Computed values

Ca2CuP (P21/m, No. 11) by DFT-r2SCAN => main component V_zz of the EFG tensor at Cu 11.0 ×10²¹ V/m², Cu-site field-gradient asymmetry parameter 0.31, magnitude of the Cu quadrupole coupling constant 58.4 MHz, frequency of the uppermost Cu NQR line 29.7 MHz, main component V_zz of the EFG tensor at P -0.84 ×10²¹ V/m², P-site field-gradient asymmetry parameter 0.41